Simulation summary

Q: What does ωB97M-V//r2SCAN+rVV10 give for the reaction Al* + 3 F* + 2 NH3(g) → AlF3(NH3)2(g) at the added Al atom (originally bonded to 5 F) on AlF3/α-AlF3(01-12) with one AlF3 unit added (1.92 nm² surface cell) (remark: not checked against measurements)?
A: The net reaction energy per atom removed is 0.60 eV.

Q: What does rev-vdW-DF2//r2SCAN+rVV10 give for the reaction Hf* + 4 F* + 2 HCOOH(g) → Hf vacancy + HfF2(HCOO)2(g) + 2 HF(g) at a top Hf atom (originally bonded to 6 F) on HfF4 (100) surface (1.52 nm² surface cell) (remark: r2SCAN+rVV10 missed its lab check on which materials etch)?
A: The net reaction energy per atom removed is 3.14 eV.

Task: estimate the rev-vdW-DF2//r2SCAN+rVV10 result for the reaction Zr* + 4 F* + 3 Al(CH3)3(g) → Zr vacancy + ZrF(CH3)3(g) + 3 AlF(CH3)2(g) at a top Zr atom (originally bonded to 6 F) on ZrF4(-111) in the β phase (1.80 nm² surface cell) (remark: r2SCAN+rVV10 missed its lab check on which materials etch).
Answer: net reaction energy per atom removed 3.01 eV

Q: What does RPBE//r2SCAN+rVV10 give for the etch reaction LaF3(s) + 3 HCl(g) → LaCl3(g) + 3 HF(g) of LaF3 bulk in P-3c1 (remark: only r2SCAN+rVV10 has a lab check's verdict)?
A: The net reaction energy per atom removed is 2.70 eV.

Q: What does ωB97M-V//r2SCAN+rVV10 give for the reaction Hf* + 4 Cl* + CH4(g) → Hf vacancy + HfCl3(CH3)(g) + HCl(g) at a top Hf atom (originally bonded to 4 O and 3 Cl) on Cl-terminated m-HfO2(-111) (9.2 Cl nm⁻²) (1.31 nm² surface cell) (remark: r2SCAN+rVV10 missed its lab check on which materials etch; includes the strain of a crowded layer; may include a rearrangement of the surface)?
A: The net reaction energy per atom removed is 3.79 eV.

Q: What does RPBE//r2SCAN+rVV10 give for the reaction Al* + 3 F* + CO(g) → Al vacancy + AlF3(CO)(g) at a top Al atom (originally bonded to 3 O and 3 F) on fluorinated α-Al2O3 (0001) surface with an F coverage of 15.3 nm⁻² (1.37 nm² surface cell) (remark: not checked against measurements)?
A: The net reaction energy per atom removed is 1.94 eV.

Q: What does rev-vdW-DF2//r2SCAN+rVV10 give for the reaction Hf* + 4 F* + 3 H2(g) → Hf vacancy + HfH3F(g) + 3 HF(g) at a top Hf atom (originally bonded to 6 F) on amorphous HfF4 (1.39 nm² surface cell) (remark: r2SCAN+rVV10 missed its lab check on which materials etch; one site of one small amorphous model)?
A: The net reaction energy per atom removed is 9.05 eV.

Q: What does r2SCAN+rVV10 give for the reaction In* + 3 F* + 2 pyridine(g) → In vacancy + InF3(py)2(g) (py = pyridine) at a top In atom (originally bonded to 6 F) on InF3 (01-12) surface (1.17 nm² surface cell) (remark: not checked against measurements)?
A: The net reaction energy per atom removed is 2.20 eV.

Task: estimate the RPBE//r2SCAN+rVV10 result for the etch reaction ZnO(s) + 2 HCl(g) + en(g) → ZnCl2(en)(g) + H2O(g) (en = ethylenediamine) of ZnO bulk in P63mc (remark: only r2SCAN+rVV10 has a lab check's verdict).
Answer: net reaction energy per atom removed -1.95 eV

Q: What does ωB97M-V//r2SCAN+rVV10 give for the etch reaction MgCl2(s) + 2 CO(g) → MgCl2(CO)2(g) of bulk MgCl2 in R-3m (remark: only r2SCAN+rVV10 has a lab check's verdict)?
A: The net reaction energy per atom removed is 1.93 eV.

Task: estimate the RPBE//r2SCAN+rVV10 result for the reaction In* + 3 F* + SiCl4(g) → In vacancy + InF2Cl(g) + SiFCl3(g) at a top In atom (originally bonded to 3 O and 3 F) on fluorinated bixbyite In2O3(111), F areal density 3.4 × 10¹⁴ cm⁻² (1.78 nm² surface cell) (remark: r2SCAN+rVV10 missed its lab check on which materials etch).
Answer: net reaction energy per atom removed 2.82 eV